compound & symmetry & system & functional & remark & result \\
\hline
Y$_2$B$_3$C$_2$ & #65 & - & DFT (LDA) & - & bulk modulus 168 GPa \\
Y-Pd compound Y$_3$Pd$_2$ & #148 & - & r2SCAN+rVV10 & - & shear modulus 10 GPa; Young's modulus 28 GPa \\
La2IrO6 & P21/c & - & hybrid DFT (HSE06) & - & calculated band gap 2.00 eV \\
Ag-In compound Ag$_8$In$_3$ & #11 & (10$\bar{6}$) surface plane & DFT (r2SCAN) & - & work function 4.34 eV \\
NdSb$_3$Se$_6$ & #11 & point defect $\mathrm{Bi_{i}}$ & the study of a defect in HSE06 (with r2SCAN+rVV10's lattice and size correction) & 4f levels left out & defect's donor level by HSE06, below the conduction-band bottom 0.42 eV; defect's acceptor level by HSE06, above the valence-band top 0.72 eV \\
La5Pb2Sn2 & Cmce & - & r2SCAN+rVV10 & - & volume 33.7 Å³ per atom \\
Co-Ga-Pb compound Co$_4$Ga$_3$Pb & #166 & - & DFT (r2SCAN) & - & largest atomic moment 1.14 μB; magnetisation 0.00 T; size of the spin polarisation at Fermi level 0.00 %; lead of parallel spins over the best other order -10 meV per magnetic atom \\
Ba-Pd-Sn compound BaPdSn$_3$ & #107 & - & DFT (r2SCAN) & - & magnetic moment 0.00 μB per atom \\